First-principles data

We ran GFN1-xTB (tight binding) on W₃MoS₃Se₅ in P3m1 ((0001) biaxial strain, ε∥ = -3.6%, ε⊥ = 0) and found that its mean electron mass is 0.73 m_e.

When ordered Sn₀.₀₆₂₅Si₀.₄₃₇₅Ge₀.₅ in Cm (+1.2% isotropic strain within the (100) plane) is calculated with PBE (remark: doubtful: the gap is so narrow that the bands may be inverted), the mean electron mass is 0.11 m_e.

We ran PBE on BaSrF2Cl2 in Imma (+1.5% uniaxial strain along [001]) and found that its mean electron mass is 0.59 m_e.

When Ca₃GeS in Pnma is calculated with PBEsol, the mean electron mass is 1.04 m_e.

We ran LDA on tantalum(V) nitride in Imm2 (+1.5% isotropic strain within the (001) plane) and found that its mean electron mass is 0.41 m_e.

When ordered Ga₀.₇₅Al₀.₂₅As in Amm2 is calculated with r2SCAN, the mean electron mass is 0.07 m_e.

We ran PBE on Mg3HgS2Se2 in Cm (on the lattice of Cd3HgS2Se2) and found that its mean electron mass is 0.15 m_e.

We ran PBEsol on yttrium tantalate in I4̄m2 (remark: doubtful) and found that its mean electron mass is 0.48 m_e.

We ran r2SCAN on AlPb2TaO6 in Fm-3m and found that its mean electron mass is 0.28 m_e.

When InGaAl2O6 in R3 is calculated with LDA, the mean electron mass is 0.31 m_e.

When ordered Si₀.₅Ge₀.₅ in R3̄m (-0.75% isotropic strain within the (0001) plane) is calculated with LAK, the mean electron mass is 0.28 m_e.

When Sc₂GeSiO₇ in Cm (+1.6% isotropic strain within the (010) plane) is calculated with PBE, the mean electron mass is 2.50 m_e.

We ran r2SCAN on BaSrTi2O6 in Fm-3m and found that its mean electron mass is 0.61 m_e.

When hexagonal LiO in P63/mmc is calculated with LDA, the mean electron mass is 0.92 m_e.

When Li₂CaMgP₂O₈ in P3̄ is calculated with revPBE+D3(BJ), the mean electron mass is 0.51 m_e.

We ran PBEsol on MgCd₅Se₃Te₃ in P3m1 (+1% strain along [0001], no Poisson relaxation) (remark: doubtful: the gap is so narrow that the bands may be inverted) and found that its mean electron mass is 0.06 m_e.

We ran GLLB-SC on K₂PtC₂ in P3̄m1 (remark: doubtful: the differences between the cells may be largely numerical noise or rounding) and found that its mean electron mass is 0.36 m_e.

When PtPdSe₂S₂ in P2₁ is calculated with r2SCAN (remark: doubtful: the gap is so narrow that the bands may be inverted), the mean electron mass is 0.52 m_e.

We ran mBJ on ordered Sc₀.₅In₀.₅N in C2/m (+4.5% isotropic strain within the (001) plane) and found that its mean electron mass is 0.23 m_e.

When InGaZnO4 in R3m (-3.6% uniaxial strain along [0001], other dimensions held) is calculated with PBEsol (remark: doubtful: the differences between the cells may be largely numerical noise or rounding), the mean electron mass is 0.20 m_e. As measured, unstrained InGaZnO4 (amorphous) has an electron mass of 0.34 m_e.

We ran LAK on ordered Mg₀.₄Zn₀.₆Se in R3m and found that its mean electron mass is 0.17 m_e.

When a 2D slab of Ba₃SO₆ is calculated with PBE, the mean electron mass is 0.68 m_e.

When Al₇P₂As₅ in R3m (-0.5% isotropic strain within the (0001) plane) is calculated with LDA (remark: doubtful), the mean electron mass is 0.36 m_e.

When SnGe₃Si₂N₈ in Pm (+1.5% isotropic strain within the (001) plane) is calculated with PBE+D3(BJ), the mean electron mass is 0.29 m_e.

When titanium orthosilicate in Cmmm is calculated with PW91+U, the mean electron mass is 0.89 m_e.

When lithium manganese arsenate in I4̄ (ε_[001] = +1.6%, uniaxial) is calculated with mBJ, the mean electron mass is 0.65 m_e.

When HfZrSi₂O₈ in I4̄m2 (+1.6% isotropic strain within the (001) plane) is calculated with PBE (remark: doubtful), the mean electron mass is 2.48 m_e.

We ran GFN1-xTB (tight binding) on ordered MoS₁.₅Se₀.₅ in P3m1 (+3% isotropic strain within the (0001) plane) (remark: doubtful: it relaxed to a cell whose proportions differ from the given one's by over 8%) and found that its mean electron mass is 0.80 m_e.

When AgLaI₄ in Pmc2₁ is calculated with LDA, the mean electron mass is 0.90 m_e.

We ran PBE on ordered Hf₀.₅Zr₀.₅O₂ in P4̄m2 and found that its mean electron mass is 0.88 m_e.

We ran r2SCAN on ordered CdS₀.₆Se₀.₄ in Cm ((001) biaxial strain, ε∥ = +3%, ε⊥ = 0) and found that its mean electron mass is 0.12 m_e.

When CsCu₂I₃ in Cmcm (+1.5% isotropic strain within the (010) plane) is calculated with r2SCAN, the mean electron mass is 0.28 m_e.